Calculations on C8H18N2Te4 (C2/m) with LDA yield an electron effective mass of 1.28 electron masses.
With PBEsol, we obtain for Cd2GeSiN4 (I-42m) (-1.5% biaxial strain in the (001) plane) an electron effective mass of 0.15 electron masses.
Calculations on Pb4SrTe5 (R-3m) (+1.6% biaxial strain in the (0001) plane) with r2SCAN yield an electron effective mass of 0.20 electron masses.
With optB88-vdW, we obtain for C<sub>8</sub>H<sub>6</sub>IN (P-1) an electron effective mass of 3.02 electron masses.
Calculations on R-Nb<sub>2</sub>O<sub>5</sub> (C2/m) with TASK yield an electron effective mass of 0.68 electron masses. In the lab, Nb2O5 (α) shows an electron mass of 4 m_e (oxygen-deficient, n-type, Seebeck effect).
Calculations on La<sub>2</sub>PbI<sub>2</sub> (R-3m) ((001) in-plane biaxial strain of +1%, no out-of-plane cell relaxation) with rev-vdW-DF2 yield an electron effective mass of 0.36 electron masses.
With r2SCAN, we obtain for Cu<sub>2</sub>HgSiS<sub>4</sub> (I-42m) (at 4 GPa) an electron effective mass of 0.20 electron masses.
Calculations on Sr3SiSe (Imma) with PBEsol (remark: doubtful: the gap is so narrow that the bands may be inverted) yield an electron effective mass of 0.17 electron masses.
Calculations on Ba2Lu2O5 (Ima2) (+0.75% biaxial strain in the (100) plane) with PBEsol yield an electron effective mass of 0.46 electron masses.
With r2SCAN, we obtain for Mg4Hg4S7Se (P3m1) an electron effective mass of 0.14 electron masses.
With PBEsol+D3, we obtain for RbAgC<sub>2</sub> (P4<sub>2</sub>/mmc) an electron effective mass of 0.37 electron masses.
With r2SCAN, we obtain for ZnGaAlS<sub>4</sub> (I-4) an electron effective mass of 0.28 electron masses.
Calculations on RbMg<sub>4</sub>As<sub>3</sub> (P4/mmm) with LDA (remark: doubtful) yield an electron effective mass of 0.44 electron masses.
With r2SCAN, we obtain for YbIn2O4 (C2/m) an electron effective mass of 0.26 electron masses.
With LDA, we obtain for GaAl3P3As (R3m) an electron effective mass of 0.33 electron masses.
With GLLB-SC, we obtain for ordered Tl<sub>2</sub>CTe<sub>2.5</sub>Se<sub>0.5</sub> (C2) (remark: doubtful) an electron effective mass of 0.74 electron masses.
With PBEsol, we obtain for ordered MgS<sub>0.5</sub>Se<sub>0.25</sub>Te<sub>0.25</sub> (P3m1) an electron effective mass of 0.22 electron masses.
With vdW-DF, we obtain for AsGaO<sub>3</sub> (P4mm) an electron effective mass of 0.31 electron masses.
Calculations on B<sub>4</sub>SbAsP<sub>2</sub> (Pm) (+1.5% [010]/[001] shear strain) with GLLB-SC yield an electron effective mass of 0.31 electron masses.
With LDA (VWN), we obtain for Kr (Im-3m) an electron effective mass of 0.52 electron masses. As measured, Kr (solid, Fm-3m) has an electron mass of 0.5 m_e (from Wannier series of methyl iodide impurity, impurity absorption spectra).
With r2SCAN+rVV10, we obtain for SbOBr (P4/nmm) (+1.5% (001) biaxial strain) an electron effective mass of 0.36 electron masses.
Calculations on SrHgS<sub>2</sub>O<sub>8</sub> (R-3) with PBEsol+D3(BJ) yield an electron effective mass of 0.86 electron masses.
With HISS, we obtain for C4H5BrClN3 (P-1) (at 1 GPa) (remark: doubtful) an electron effective mass of 3.20 electron masses.
With rVV10, we obtain for ScOBr (C2/m) an electron effective mass of 2.48 electron masses.
Calculations on ordered Cd<sub>2</sub>Ge<sub>0.5</sub>Si<sub>0.5</sub>O<sub>4</sub> (P2/m) ((010) in-plane biaxial strain of +2.4%, no out-of-plane cell relaxation) with MGGAC yield an electron effective mass of 0.20 electron masses.
Calculations on SrCF (C2/m) with HSEsol yield an electron effective mass of 0.82 electron masses.
Calculations on SrCdF4 (Cmcm) with PBEsol yield an electron effective mass of 0.52 electron masses.
With PBEsol, we obtain for RbKTiCl<sub>6</sub> (I-4) (remark: doubtful) an electron effective mass of 2.15 electron masses.
Calculations on Ge<sub>2</sub>H<sub>12</sub>B<sub>2</sub>N<sub>2</sub> (P2<sub>1</sub>/c) with rVV10 yield an electron effective mass of 0.81 electron masses.
Calculations on NaMg<sub>3</sub>CdP<sub>3</sub> (Pmm2) with LDA yield an electron effective mass of 0.39 electron masses.
Calculations on LiZrRhGe (F-43m) with LDA (remark: doubtful) yield an electron effective mass of 6.27 electron masses.
Calculations on Be<sub>2</sub>Cd<sub>3</sub>Se<sub>2</sub>Te<sub>3</sub> (R3m) with PBEsol yield an electron effective mass of 0.11 electron masses.